1. HfLi4Lu7NO23Ta4 in P1: DFT (r2SCAN) net magnetic moment μ 0.0 Bohr magnetons per atom
2. Ag2ZnCoS3 in Cc: r2SCAN+rVV10 max. atomic moment 2.24 μB, μ_0M_s 0.00 T, energy of the lowest non-ferromagnetic order relative to the ferromagnetic state -39 meV per magnetic atom
3. BiO4Tl in I4_1md: DFT (r2SCAN) ρ_calc 9.29 g/cm³, energy relative to competing phases 67 meV per atom, E_coh 3.43 eV/atom, DOS at the Fermi level 0.17 per eV per atom
4. O3Se2Te2 in P1: r2SCAN+rVV10 formation energy -0.7 eV/atom
5. CdSiP2 in I-42d: hybrid DFT (HSE06) calculated minimum direct energy gap 2.01 eV, calculated band gap with SOC 2.00 eV [expt.: smallest direct gap = 2.75 eV (chalcopyrite, 300 K, electroreflectance), band gap = 2.3 eV (chalcopyrite)]
6. BaF8W in P4/nmm: DFT (r2SCAN) ρ_calc 6.04 g/cm³, energy relative to competing phases -45 meV per atom, E_coh 5.03 eV/atom
7. Ni2Te2Tl in I4/mmm, (102)-oriented surface: DFT (r2SCAN) vacuum work function 4.2 eV
8. F12K2Rb2SiTi in P-3m1: G₀W₀@r2SCAN smallest direct quasiparticle gap from G0W0 on top of r2SCAN 9.72 eV, Eg,dir − Eg (G0W0 on r2SCAN) 0.00 eV